DFT results

OH-functionalized amorphous HfO$_2$ (6.7 groups/nm²), reaction O-H* + HfCp(NMe2)3 → O-Hf(C5H5)(NMe2)2* + HNMe2 (first ligand exchange), 1.19 nm² surface cell
functional: rev-vdW-DF2//r2SCAN+rVV10
remark: r2SCAN+rVV10 missed its lab check on barriers; no saddle was found; one patch of a glass that a learned potential made; the barrier from the intact adsorbed state is unknown
overall energy barrier including desorption (largest rise from any state to a subsequent one): 0.53 eV